Calculated properties

Q: What does HISS give for O_i near the o-HfO$_{2}$(100)/a-SiO$_{2}$ interface (1.3 Å into the amorphous SiO2 from interface 1, bonded to 1 O + 1 Si at charge 0, bonded to 1 Hf + 1 Si at charge -2) (remark: one site in one model; a metastable level in HSE06; the same calculation in HSE06 missed its lab check)?
A: The defect charge transition energy (0/-1) above the valence band edge of orthorhombic HfO$_{2}$ is 3.44 eV and the defect charge transition energy (-1/-2) above the valence band edge of orthorhombic HfO$_{2}$ is 2.17 eV.